Simulation summary

| Formula | Symmetry | measured | Functional | Remark | Formation energy per atom [eV per atom] |
|---|---|---|---|---|---|
| GaAlN2 | Pmn21 | - | LDA | - | -1.29 |
| SrCaZnAs2 | Cmc21 | - | r²SCAN+SOC | doubtful: it includes the strain energy of another functional's geometry | -1.19 |
| ZrAlC2 | P4/mmm | - | HSE06 | - | 0.02 |
| BeCu2GeS4 | I-42m | - | HSE06 | - | -0.61 |
| HfTaPd10 | C2/m | - | PET-MAD-S 1.6 (machine-learned potential) | - | -0.54 |
| KAlSiO4 | I-4 | K2Al2Si2O8 (phase not stated): formation enthalpy = -4217.1 kJ/mol (298 K) | WC | - | -2.77 |
| L12 HfIr3 | - | - | SOGGA | - | -0.80 |
| corundum-type Ga2O3 | - | Ga2O3 (β, monoclinic, C2/m): formation enthalpy = -1089.1 kJ/mol | r2SCAN | - | -2.10 |
| Heusler TiFe2Ge | - | - | HSE06 | - | -0.09 |
| Cs2K2ZnBi2 | R-3m | - | SOGGA | - | -0.30 |
| SnGeSi | P3m1 | - | vdW-DF3-opt2 | - | 0.13 |
| Hf2SiPTe2 | P-4m2 | - | LDA | doubtful: it includes the strain energy of another functional's geometry | -0.87 |